First-principles data

- hcp Pb [P63/mmc]: r2SCAN + Boltzmann transport with electron-phonon scattering (remark: the phonons aren't converged) phonon-limited resistivity at 295 K (along a) 27.6 μΩ cm, phonon-limited resistivity at 295 K (along c) 24.9 μΩ cm, phonon-limited resistivity at 295 K (from the conductivity's mean over directions) 26.6 μΩ cm, electron mean free path at 295 K, as ρλ over the phonon-limited resistivity 3.22 nm
- Pd5SnSi [P4/mmm]: r2SCAN + Boltzmann transport with electron-phonon scattering (remark: this method missed its lab check) phonon-limited resistivity at 295 K (along a) 13.7 μΩ cm, phonon-limited resistivity at 295 K (along c) 11.1 μΩ cm, phonon-limited resistivity at 295 K (from the conductivity's mean over directions) 12.7 μΩ cm, electron mean free path at 295 K, as ρλ over the phonon-limited resistivity 23.0 nm
- Ni$_{2}$Ga$_{3}$ intermetallic [P$\bar{3}$m1]: RPBE + Boltzmann transport (remark: the same calculation in r2SCAN missed its lab check) phonon-limited resistivity at 295 K (along a) 7.92 μΩ cm, phonon-limited resistivity at 295 K (along c) 12.0 μΩ cm, phonon-limited resistivity at 295 K (averaged over directions) 8.93 μΩ cm
- Sm-type Li: r2SCAN + Boltzmann transport with electron-phonon scattering phonon-limited resistivity at 295 K (along a) 9.32 μΩ cm, phonon-limited resistivity at 295 K (along c) 8.79 μΩ cm, phonon-limited resistivity at 295 K (from the conductivity's mean over directions) 9.14 μΩ cm, electron mean free path at 295 K, as ρλ over the phonon-limited resistivity 10.7 nm
- α′-Ag$_{3}$In: RPBE + Boltzmann transport with electron-phonon scattering (remark: the same calculation in r2SCAN missed its lab check) phonon-limited resistivity at 295 K 6.88 μΩ cm, electron mean free path at 295 K, as ρλ over the phonon-limited resistivity 13.8 nm
- 211 MAX phase Nb$_{2}$AlC: r2SCAN+SOC + Boltzmann transport (remark: the same calculation in r2SCAN missed its lab check) phonon-limited resistivity at 295 K (along a) 12.1 μΩ cm, phonon-limited resistivity at 295 K (along c) 62.6 μΩ cm, phonon-limited resistivity at 295 K (averaged over directions) 16.5 μΩ cm
- Cd$_{3}$In intermetallic [Pm$\bar{3}$m]: PBEsol + Boltzmann transport with electron-phonon scattering (remark: the same calculation in r2SCAN missed its lab check; the lattice has imaginary phonons at 295 K in one or more functionals) phonon-limited resistivity at 295 K 7.88 μΩ cm, electron mean free path at 295 K, as ρλ over the phonon-limited resistivity 10.6 nm
- CsCl-type LuPd [Pm-3m]: RPBE + Boltzmann transport with electron-phonon scattering (remark: the same calculation in r2SCAN missed its lab check) phonon-limited resistivity at 295 K 7.83 μΩ cm, electron mean free path at 295 K, as ρλ over the phonon-limited resistivity 11.1 nm
- α-Ta$_{2}$C [P$\bar{3}$m1]: PBEsol + Boltzmann transport with electron-phonon scattering (remark: the same calculation in r2SCAN missed its lab check) phonon-limited resistivity at 295 K (along a) 15.5 μΩ cm, phonon-limited resistivity at 295 K (along c) 12.6 μΩ cm, phonon-limited resistivity at 295 K (from the conductivity's mean over directions) 14.4 μΩ cm, electron mean free path at 295 K, as ρλ over the phonon-limited resistivity 16.1 nm
- titanium boride (Ti$_{3}$B$_{4}$) [Immm]: PBEsol + Boltzmann transport (remark: the same calculation in r2SCAN missed its lab check) phonon-limited resistivity at 295 K (along a) 7.99 μΩ cm, phonon-limited resistivity at 295 K (along b) 15.7 μΩ cm, phonon-limited resistivity at 295 K (along c) 18.0 μΩ cm, phonon-limited resistivity at 295 K (averaged over directions) 12.3 μΩ cm
- beta-Ta$_{2}$H [C222], axes labelled in order of increasing length, a to c: RPBE + Boltzmann transport with electron-phonon scattering (remark: the same calculation in r2SCAN missed its lab check) phonon-limited resistivity at 295 K (along a) 11.2 μΩ cm, phonon-limited resistivity at 295 K (along b) 13.0 μΩ cm, phonon-limited resistivity at 295 K (along c) 12.8 μΩ cm, phonon-limited resistivity at 295 K (from the conductivity's mean over directions) 12.3 μΩ cm, electron mean free path at 295 K, as ρλ over the phonon-limited resistivity 7.52 nm
- ZrAu$_{3}$ intermetallic [Pmmn], setting with a shortest and b longest: r2SCAN + Boltzmann transport with electron-phonon scattering (remark: this method missed its lab check) phonon-limited resistivity at 295 K (along a) 32.1 μΩ cm, phonon-limited resistivity at 295 K (along b) 20.0 μΩ cm, phonon-limited resistivity at 295 K (along c) 42.5 μΩ cm, phonon-limited resistivity at 295 K (from the conductivity's mean over directions) 28.7 μΩ cm, electron mean free path at 295 K, as ρλ over the phonon-limited resistivity 4.89 nm